## CdHg5SeTe5 [P1], neutral Te vacancy (site 5 of 5), 24-atom cell, from the pure elements
r²SCAN results
formation energy E_f: 1.17 eV

## tetragonal FrLiMgTe₂ [I4̄m2, tetragonal], neutral magnesium on the lithium site, 25-atom host supercell, chemical potentials taken from the elemental phases
HSE results
remark: doubtful: it includes the strain energy of another functional's geometry
formation energy E_f: 2.04 eV